Simulation summary

At the PET-OMat-S (machine-learned potential) level, W4AgRhAl6 (space group P-3m1) shows a lowest zone-centre optic mode frequency (negative when imaginary) of 66.18 1/cm.
At the HSE06 level, Zn$_{6}$AgBa (space group #123) shows a density of states N(E) averaged over approximately E$_{F}$ ± 0.2 eV of 0.378 states/eV per atom.